Compound; Space group; System; Theory; Remark; Result
InGaZnO4 (amorphous, quench rate = 270 K/ps); -; "O atom (bonded to 2 In, 1 Ga and 1 Zn; 3.55 Å from the defect) at interstitial H (charge +1; as a hydroxyl; nearest metals Zn at 2.5 Å, Zn at 2.5 Å, In at 2.7 Å, Ga at 3.0 Å and Ga at 3.0 Å)"; r²SCAN; "not checked against measurements; a learned potential made the glass; without the cell's charged background, about 0.2 eV higher per unit of positive charge; with the core hole its sign may differ"; "initial-state oxygen 1s core-electron binding energy minus its mean value in the film without defects -0.19 eV; ΔEB(O 1s, initial state) with respect to the same site in the defect-free cell 0.47 eV"
ZrSi2; Cmcm; off-center N on Si's site, the 4c Si site whose nearest neighbor is Si at 2.39 Å; r²SCAN; -; "Ω_rel (supercell size: 216 sites) -2.2 Å^3; nearest defect atom–Si distance 1.80 Å; off-centre displacement of the N defect atom from its site 0.68 Å; Q_Bader(N), defect atom -1.82 e"